CH3CH(CH3)OH* → CH3C(CH3)OH* + H* on Mo(110) already carrying 2.7 × 10¹⁴ CH2CHCH2/cm² (A = 1.12 nm²) was studied in rev-vdW-DF2, where its transition-state C–H bond length for the bond being broken equals 1.55 Å, its ν‡ (magnitude of the imaginary frequency, fixed slab) equals 977 cm^-1, its transition-state net Bader charge of the adsorbate equals -0.41 e and its E_ZPE(TS) − E_ZPE(IS) equals -0.21 eV.
the surface reaction cyclo[C(CH2CH3)CH2CH2CH2CH2]* → cyclo[C(CH2CH3)CH2CH2CH2CH]* + H* over the Al-terminated (10-11) plane of Ni2Al3 was studied in rev-vdW-DF2, where its transition-state C–H bond length for the bond being broken equals 1.85 Å, its ν‡ (magnitude of the imaginary frequency, fixed slab) equals 418 cm^-1, its transition-state net Bader charge of the adsorbate equals -0.86 e and its E_ZPE(TS) − E_ZPE(IS) equals -0.15 eV.
Within rev-vdW-DF2, the reaction Ru(PhEt)(chd)* → Ru(cyclo[CH2CHCHCHCHCH])(PhEt)* + H* on Ru(0001) precovered with 7.5 CO per nm² (1.59 nm² cell, PhEt: ethylbenzene, chd: 1,3-cyclohexadiene) is found to have a transition-state C–H bond length for the bond being broken of 1.54 Å, a ν‡ (magnitude of the imaginary frequency, fixed slab) of 555 cm^-1, a transition-state net Bader charge of the adsorbate of 0.74 e and an E_ZPE(TS) − E_ZPE(IS) of -0.10 eV.
Within rev-vdW-DF2, dissociation of adsorbed cyclo[CH2CH2CH2CHCH] into cyclo[CH2CH2CHCHCH]* and H* on Rh(100) is found to have a transition-state C–H bond length for the bond being broken of 1.43 Å, a ν‡ (magnitude of the imaginary frequency, fixed slab) of 669 cm^-1, a transition-state net Bader charge of the adsorbate of -0.02 e and an E_ZPE(TS) − E_ZPE(IS) of -0.13 eV.
the surface reaction CH2C* + O* ⟶ CHC* + OH* on the Ir(100) slab was studied in rev-vdW-DF2 (remark: a stray imaginary mode, so a lower structure may lie near), where its transition-state C–H bond length for the bond being broken equals 1.26 Å, its TS H···O distance (bond formation) equals 1.47 Å, its ν‡ (magnitude of the imaginary frequency, fixed slab) equals 904 cm^-1, its transition-state net Bader charge of the adsorbate equals -1.13 e and its E_ZPE(TS) − E_ZPE(IS) equals -0.19 eV.
the reaction Co(EtCp)2* → Co(cyclo[C(CHCH3)CHCHCHCH])(EtCp)* + H* on Si-terminated CoSi2(111) precovered with 4.7 I per nm² (A = 1.49 nm²) was studied in rev-vdW-DF2, where its transition-state C–H bond length for the bond being broken equals 1.63 Å, its ν‡ (magnitude of the imaginary frequency, fixed slab) equals 1086 cm^-1, its transition-state net Bader charge of the adsorbate equals 0.17 e and its E_ZPE(TS) − E_ZPE(IS) equals -0.20 eV.
the reaction Sc(acac)2* → Sc(CH3C(O)CHC(CH2)O)(acac)* + H* on Sc/Si-terminated ScSi(010) (axes c < a < b) (acac: acetylacetonate) was studied in rev-vdW-DF2, where its transition-state C–H bond length for the bond being broken equals 1.70 Å, its ν‡ (magnitude of the imaginary frequency, fixed slab) equals 873 cm^-1, its transition-state net Bader charge of the adsorbate equals -1.94 e and its E_ZPE(TS) − E_ZPE(IS) equals -0.15 eV.
Within rev-vdW-DF2, the reaction Ru(C6H6)(chd)* → Ru(cyclo[CH2CHCHCHCHCH])(C6H6)* + H* on Al-terminated RuAl(100) precovered with 22.3 Ru per nm² (1.61 nm² cell, chd: 1,3-cyclohexadiene) (remark: the barrier may be far too high, as the path may not begin at the reactant's lowest pose; the saddle has no imaginary mode on a rigid slab; the program warned about an electronic state; the search may have missed a lower arrangement of the layer; DFT didn't follow the whole path) is found to have a transition-state C–H bond length for the bond being broken of 1.11 Å, a transition-state net Bader charge of the adsorbate of -0.69 e and an E_ZPE(TS) − E_ZPE(IS) of 0.01 eV.
Within rev-vdW-DF2, CH2NH2(ads) → CHNH2(ads) + H(ads) on Al/Cu-terminated θ-CuAl2(101) is found to have a transition-state C–H bond length for the bond being broken of 1.80 Å, a ν‡ (magnitude of the imaginary frequency, fixed slab) of 951 cm^-1, a transition-state net Bader charge of the adsorbate of -1.19 e and an E_ZPE(TS) − E_ZPE(IS) of -0.16 eV.